Calculated properties

LDA gives rhombohedral K4BePAs (R3m, No. 160) (remark: doubtful) a direction-averaged hole mass m_h (harmonic mean) of 2.504 m_e.

PBE+D3(BJ) gives rhombohedral BiSbSe2Te (R-3m, No. 166) a direction-averaged hole mass m_h (harmonic mean) of 0.137 m_e.

r2SCAN+D3(BJ) gives a freestanding sheet of monoclinic SnPtS4 (C2/m, No. 12) (layer number N = 1) a direction-averaged hole mass m_h (harmonic mean) of 0.469 m_e.

GGA-PBE gives rhombohedral K2HN (R3m, No. 160) (remark: doubtful) a direction-averaged hole mass m_h (harmonic mean) of 3.301 m_e.

PBE+D3(BJ) gives orthorhombic In2Te5 (Cmc21, No. 36) (remark: doubtful) a direction-averaged hole mass m_h (harmonic mean) of 0.296 m_e.

LDA gives monoclinic K4SnSiO6 (P21/m, No. 11) (remark: doubtful) a direction-averaged hole mass m_h (harmonic mean) of 1.942 m_e.

rev-vdW-DF2 gives monoclinic Ge4SSeTe2 (P21/m, No. 11) a direction-averaged hole mass m_h (harmonic mean) of 0.144 m_e.

PBE+D3 predicts that a freestanding sheet of berndtite (SnS2) (P-3m1, No. 164) (layer number N = 1) has a direction-averaged hole mass m_h (harmonic mean) of 0.462 m_e.

GGA-PBE predicts that rhombohedral In2ScGaO6 (R3, No. 146) (remark: doubtful) has a direction-averaged hole mass m_h (harmonic mean) of 1.950 m_e.

PBE+D3(BJ) gives a freestanding sheet of monoclinic Sb4Ga2Se6Te3 (Cm, No. 8) (N = 2 layers) (remark: doubtful: the gap is so narrow that the bands may be inverted) a direction-averaged hole mass m_h (harmonic mean) of 0.576 m_e.

vdW-DF-cx gives a freestanding sheet of rhombohedral Bi2Te3 (R-3m, No. 166) (N = 2 layers) a direction-averaged hole mass m_h (harmonic mean) of 0.276 m_e.

GGA-PBEsol predicts that Li2Ag2Cl3Br (R3m) has a direction-averaged hole mass m_h (harmonic mean) of 0.940 m_e, a G_Hill of 11.25 GPa, an aggregate Young's modulus Y (VRH) of 30.89 GPa, an elastic stiffness coefficient c11 of 54.75 GPa and an elastic stiffness coefficient c12 of 29.41 GPa.

GGA-PBEsol gives monoclinic Fe2TeS3 (Pm, No. 6) (remark: doubtful: the gap is so narrow that the bands may be inverted) a direction-averaged hole mass m_h (harmonic mean) of 0.668 m_e.

LDA gives monoclinic Mg2GeSiN4 (Pc, No. 7) a direction-averaged hole mass m_h (harmonic mean) of 1.614 m_e.

r2SCAN+D3(BJ) predicts that ZnSc2O4 (Fd-3m) has a direction-averaged hole mass m_h (harmonic mean) of 1.003 m_e, a G_Hill of 80.32 GPa, an aggregate Young's modulus Y (VRH) of 207.9 GPa, an elastic stiffness coefficient c11 of 250.6 GPa, an elastic stiffness coefficient c12 of 127.3 GPa and an elastic stiffness coefficient c44 of 95.87 GPa.

r²SCAN predicts that monoclinic Mg3Zn3S2Se3Te (Pm, No. 6) has a direction-averaged hole mass m_h (harmonic mean) of 0.483 m_e and an E_mix (ref. Zn6S2Se3Te and Mg6S2Se3Te, both Pm) of 13.63 meV per atom.